At the DFT (PBEsol) level, polar orthorhombic (Pca21) ZrO2 with Y on 12.5% of the cation sites and Ta on 12.5% of the cation sites (stress-free, one quasi-random Zr24Y4Ta4O64 cell, uniform polarization reversal with oxygen crossing the cation planes, through Pbcm) (remark: the same calculation in r2SCAN+rVV10 missed its lab check; real films switch at far lower fields) shows a theoretical intrinsic coercivity from the steepest slope of the polarization-reversal path, forward of 14.7 MV/cm and a backward intrinsic coercive field (maximum-slope estimate from the switching path) of 15.7 MV/cm.
According to DFT (r2SCAN), ZrO<sub>2</sub>:(Gd,Nb) in the polar Pca2₁ phase, on 3.12% and 3.12% of cation sites respectively (unstressed, a single quasi-random Zr<sub>30</sub>GdNbO<sub>64</sub> supercell, uniform P reversal in which polar and spacer layers trade places) (remark: the same calculation in r2SCAN+rVV10 missed its lab check; another path to the same state is lower; real films switch at far lower fields) has a theoretical intrinsic coercivity from the steepest slope of the polarization-reversal path, forward of 11.8 MV/cm and a backward intrinsic coercive field (maximum-slope estimate from the switching path) of 11.9 MV/cm.
At the DFT (r2SCAN) level, HfO<sub>2</sub> (polar orthorhombic Pca2₁) doped with Ga on 18.8% of the cation sublattice and charge-balanced by vacancies on 4.69% of O sites (stress-free, one Hf<sub>26</sub>Ga<sub>6</sub>O<sub>61</sub> SQS, homogeneous ferroelectric reversal, oxygen shifting across the cation planes via the Pbcm phase) (remark: the same calculation in r2SCAN+rVV10 missed its lab check; real films switch at far lower fields) shows a theoretical intrinsic coercivity from the steepest slope of the polarization-reversal path, forward of 18.1 MV/cm and a backward intrinsic coercive field (maximum-slope estimate from the switching path) of 20.8 MV/cm.
According to DFT (r2SCAN), polar orthorhombic (Pca21) Hf0.5Zr0.5O2 with Gd on 6.25% of the cation sites and compensating vacancies on 1.56% of the O sites ((001) film at -1% biaxial strain, one quasi-random Hf15Zr15Gd2O63 cell, uniform polarization reversal with oxygen crossing the cation planes, through Pbcm) (remark: the same calculation in r2SCAN+rVV10 missed its lab check; real films switch at far lower fields) has a theoretical intrinsic coercivity from the steepest slope of the polarization-reversal path, forward of 18.2 MV/cm and a backward intrinsic coercive field (maximum-slope estimate from the switching path) of 17.3 MV/cm.
According to DFT (r2SCAN), polar orthorhombic (Pca21) Hf0.5Zr0.5O2 with Ga on 3.12% of the cation sites and Ta on 3.12% of the cation sites (stress-free, one quasi-random Hf15Zr15GaTaO64 cell, uniform polarization reversal with the polar and spacer layers swapping roles) (remark: the same calculation in r2SCAN+rVV10 missed its lab check; another path to the same state is lower; real films switch at far lower fields) has a theoretical intrinsic coercivity from the steepest slope of the polarization-reversal path, forward of 10.4 MV/cm and a backward intrinsic coercive field (maximum-slope estimate from the switching path) of 10.5 MV/cm.
According to DFT (PBEsol), wurtzite GaN doped with 33.3% Sc on the cation sites (zero stress, one Ga<sub>32</sub>Sc<sub>16</sub>N<sub>48</sub> SQS supercell, coherent switching path through the planar layered-hexagonal structure) (remark: the same calculation in r2SCAN+rVV10 missed its lab check; real films switch at far lower fields) has a theoretical intrinsic coercivity from the steepest slope of the polarization-reversal path, forward of 17.7 MV/cm and a backward intrinsic coercive field (maximum-slope estimate from the switching path) of 17.6 MV/cm.
At the DFT (PBEsol) level, Hf<sub>0.5</sub>Zr<sub>0.5</sub>O<sub>2</sub> (polar orthorhombic Pca2₁) doped with Y on 6.25% of the cation sublattice and charge-balanced by vacancies on 1.56% of O sites ((111)-oriented film at +3% epitaxial strain, biaxial, one Hf<sub>15</sub>Zr<sub>15</sub>Y<sub>2</sub>O<sub>63</sub> special quasirandom structure, uniform switching through the t-phase) (remark: the same calculation in r2SCAN+rVV10 missed its lab check; the tetragonal structure is distorted; real films switch at far lower fields) shows a theoretical intrinsic coercivity from the steepest slope of the polarization-reversal path, forward of 19.2 MV/cm and a backward intrinsic coercive field (maximum-slope estimate from the switching path) of 7.1 MV/cm.
According to DFT (LDA), ZrO<sub>2</sub> (polar orthorhombic Pca2₁) doped with Sr on 3.12% of the cation sublattice and charge-balanced by vacancies on 1.56% of O sites (biaxially strained (+3%) (111) film, single Zr<sub>31</sub>SrO<sub>63</sub> SQS, coherent polarization reversal by exchange of the polar and nonpolar spacer layers) (remark: the same calculation in r2SCAN+rVV10 missed its lab check; real films switch at far lower fields) has a theoretical intrinsic coercivity from the steepest slope of the polarization-reversal path, forward of 6.6 MV/cm and a backward intrinsic coercive field (maximum-slope estimate from the switching path) of 3.6 MV/cm.
According to DFT (LDA), HfO<sub>2</sub> in space group Pca2₁ (No. 29) ((101) thin film, -3% biaxial misfit strain, collective polarization reversal with the roles of the polar and spacer layers interchanged) (remark: the same calculation in r2SCAN+rVV10 missed its lab check; real films switch at far lower fields) has a theoretical intrinsic coercivity from the steepest slope of the polarization-reversal path, forward of 11.7 MV/cm and a backward intrinsic coercive field (maximum-slope estimate from the switching path) of 11.7 MV/cm.
At the DFT (r2SCAN) level, the polar Pca2₁ phase of ZrO<sub>2</sub> with 3.12 cat.% C (stress-free, one Zr<sub>31</sub>CO<sub>64</sub> SQS, homogeneous ferroelectric reversal, oxygen shifting across the cation planes via the Pbcm phase) (remark: the same calculation in r2SCAN+rVV10 missed its lab check; real films switch at far lower fields) shows a theoretical intrinsic coercivity from the steepest slope of the polarization-reversal path, forward of 22.9 MV/cm and a backward intrinsic coercive field (maximum-slope estimate from the switching path) of 31.2 MV/cm.
According to DFT (PBEsol), Hf<sub>0.5</sub>Zr<sub>0.5</sub>O<sub>2</sub> (polar orthorhombic Pca2₁) doped with Ca on 3.12% of the cation sublattice and charge-balanced by vacancies on 1.56% of O sites ((111)-oriented film at 0% epitaxial strain, biaxial, one Zr<sub>16</sub>Hf<sub>15</sub>CaO<sub>63</sub> special quasirandom structure, uniform switching through the t-phase) (remark: the same calculation in r2SCAN+rVV10 missed its lab check; real films switch at far lower fields) has a theoretical intrinsic coercivity from the steepest slope of the polarization-reversal path, forward of 10.0 MV/cm and a backward intrinsic coercive field (maximum-slope estimate from the switching path) of 9.0 MV/cm.
According to DFT (r2SCAN), the polar o-phase of HfO<sub>2</sub> (space group Pca2_1) doped with Mo at 6.25% of cation sites and charge-balanced by vacancies on 3.12% of cation sites (stress-free, one Hf<sub>29</sub>Mo<sub>2</sub>O<sub>64</sub> SQS, homogeneous ferroelectric reversal, oxygen shifting across the cation planes via the Pbcm phase) (remark: the same calculation in r2SCAN+rVV10 missed its lab check; real films switch at far lower fields) has a theoretical intrinsic coercivity from the steepest slope of the polarization-reversal path, forward of 19.5 MV/cm and a backward intrinsic coercive field (maximum-slope estimate from the switching path) of 23.7 MV/cm.
According to DFT (LDA), wurtzite AlN with O on 6.25% of the anion sites and compensating vacancies on 2.08% of the cation sites (stress-free, Al47N45O3 cell, uniform polarization reversal through the layered hexagonal structure) (remark: the same calculation in r2SCAN+rVV10 missed its lab check; real films switch at far lower fields) has a theoretical intrinsic coercivity from the steepest slope of the polarization-reversal path, forward of 26.8 MV/cm and a backward intrinsic coercive field (maximum-slope estimate from the switching path) of 26.8 MV/cm.
According to DFT (r2SCAN), the polar Pca2₁ phase of ZrO<sub>2</sub> with 6.25 cat.% Ce (biaxially strained (0%) (111) film, single Zr<sub>30</sub>Ce<sub>2</sub>O<sub>64</sub> SQS, coherent polarization reversal by exchange of the polar and nonpolar spacer layers) (remark: the same calculation in r2SCAN+rVV10 missed its lab check; real films switch at far lower fields) has a theoretical intrinsic coercivity from the steepest slope of the polarization-reversal path, forward of 8.3 MV/cm and a backward intrinsic coercive field (maximum-slope estimate from the switching path) of 8.3 MV/cm.
At the DFT (LDA) level, polar Pca2₁ Hf<sub>0.5</sub>Zr<sub>0.5</sub>O<sub>2</sub> with cation-site Ga and anion-site F fractions of 3.12% and 1.56% respectively (stress-free, single Zr<sub>16</sub>Hf<sub>15</sub>GaO<sub>63</sub>F special quasirandom structure, collective polarization reversal through the nonpolar tetragonal intermediate) (remark: the same calculation in r2SCAN+rVV10 missed its lab check; real films switch at far lower fields) shows a theoretical intrinsic coercivity from the steepest slope of the polarization-reversal path, forward of 13.0 MV/cm and a backward intrinsic coercive field (maximum-slope estimate from the switching path) of 11.2 MV/cm.
At the DFT (r2SCAN) level, polar orthorhombic (Pca2_1) ZrO<sub>2</sub>, La on 6.25% of cation sites, Ce on 3.12% of cation sites, compensating O vacancies on 1.56% of O sites (stress-free, single Zr<sub>29</sub>La<sub>2</sub>CeO<sub>63</sub> special quasirandom structure, collective polarization reversal through the nonpolar tetragonal intermediate) (remark: the same calculation in r2SCAN+rVV10 missed its lab check; real films switch at far lower fields) shows a theoretical intrinsic coercivity from the steepest slope of the polarization-reversal path, forward of 7.4 MV/cm and a backward intrinsic coercive field (maximum-slope estimate from the switching path) of 3.5 MV/cm.
According to r²SCAN+rVV10, wurtzite Al0.75Sc0.25N with Y on 8.33% of the cation sites ((0001) film at -3% biaxial strain, one quasi-random Al32Sc12Y4N48 cell, uniform polarization reversal through the layered hexagonal structure) (remark: this method missed its lab check; real films switch at far lower fields) has a theoretical intrinsic coercivity from the steepest slope of the polarization-reversal path, forward of 39.2 MV/cm and a backward intrinsic coercive field (maximum-slope estimate from the switching path) of 38.1 MV/cm.
According to DFT (PBEsol), HfO<sub>2</sub> (polar orthorhombic Pca2₁) doped with Mg on 3.12% of the cation sublattice and charge-balanced by vacancies on 1.56% of O sites (Hf<sub>31</sub>MgO<sub>63</sub> SQS (one configuration), (111) film strained biaxially by -2%, collective polarization reversal, anions crossing the cation planes, Pbcm-mediated) (remark: the same calculation in r2SCAN+rVV10 missed its lab check; real films switch at far lower fields) has a theoretical intrinsic coercivity from the steepest slope of the polarization-reversal path, forward of 16.9 MV/cm and a backward intrinsic coercive field (maximum-slope estimate from the switching path) of 17.6 MV/cm.
According to r²SCAN+rVV10, wurtzite ZnO doped with 8.33% Mg on the cation sites (zero stress, one Zn<sub>44</sub>Mg<sub>4</sub>O<sub>48</sub> SQS supercell, coherent switching path through the planar layered-hexagonal structure) (remark: this method missed its lab check; real films switch at far lower fields) has a theoretical intrinsic coercivity from the steepest slope of the polarization-reversal path, forward of 16.4 MV/cm and a backward intrinsic coercive field (maximum-slope estimate from the switching path) of 16.3 MV/cm.
According to DFT (PBEsol), polar Pca2₁ HfO<sub>2</sub> with cation-site Sc and anion-site F fractions of 6.25% and 3.12% respectively (stress-free, single Hf<sub>30</sub>Sc<sub>2</sub>O<sub>62</sub>F<sub>2</sub> special quasirandom structure, collective polarization reversal through the nonpolar tetragonal intermediate) (remark: the same calculation in r2SCAN+rVV10 missed its lab check; real films switch at far lower fields) has a theoretical intrinsic coercivity from the steepest slope of the polarization-reversal path, forward of 19.0 MV/cm and a backward intrinsic coercive field (maximum-slope estimate from the switching path) of 17.0 MV/cm.
According to DFT (r2SCAN), ZrO<sub>2</sub>:(La,Ta) in the polar Pca2₁ phase, on 6.25% and 6.25% of cation sites respectively (stress-free, one Zr<sub>28</sub>La<sub>2</sub>Ta<sub>2</sub>O<sub>64</sub> SQS, homogeneous ferroelectric reversal, oxygen shifting across the cation planes via the Pbcm phase) (remark: the same calculation in r2SCAN+rVV10 missed its lab check; real films switch at far lower fields) has a theoretical intrinsic coercivity from the steepest slope of the polarization-reversal path, forward of 14.4 MV/cm and a backward intrinsic coercive field (maximum-slope estimate from the switching path) of 14.1 MV/cm.
According to DFT (LDA), Si-substituted wurtzite AlN (cation-site fraction 18.8%) with compensating cation vacancies (cation-site fraction 6.25%) (zero stress, one Al<sub>36</sub>Si<sub>9</sub>N<sub>48</sub> SQS supercell, coherent switching path through the planar layered-hexagonal structure) (remark: the same calculation in r2SCAN+rVV10 missed its lab check; real films switch at far lower fields) has a theoretical intrinsic coercivity from the steepest slope of the polarization-reversal path, forward of 26.7 MV/cm and a backward intrinsic coercive field (maximum-slope estimate from the switching path) of 27.2 MV/cm.
According to r²SCAN+rVV10, polar orthorhombic (Pca21) HfO2 with Si on 6.25% of the cation sites and uncompensated vacancies on 3.12% of the O sites (stress-free, one quasi-random Hf30Si2O62 cell, uniform polarization reversal with oxygen crossing the cation planes, through Pbcm) (remark: this method missed its lab check; real films switch at far lower fields) has a theoretical intrinsic coercivity from the steepest slope of the polarization-reversal path, forward of 38.0 MV/cm and a backward intrinsic coercive field (maximum-slope estimate from the switching path) of 23.9 MV/cm.
At the DFT (r2SCAN) level, wurtzite Al<sub>0.67</sub>Sc<sub>0.33</sub>N doped with 16.7% Ga on the cation sites ((0001) layer under equibiaxial strain of -3%, one Al<sub>24</sub>Sc<sub>16</sub>Ga<sub>8</sub>N<sub>48</sub> special quasi-random cell, domain-wall-free polarity inversion through the h-BN-like layered structure) (remark: the same calculation in r2SCAN+rVV10 missed its lab check; real films switch at far lower fields) shows a theoretical intrinsic coercivity from the steepest slope of the polarization-reversal path, forward of 37.7 MV/cm and a backward intrinsic coercive field (maximum-slope estimate from the switching path) of 38.7 MV/cm.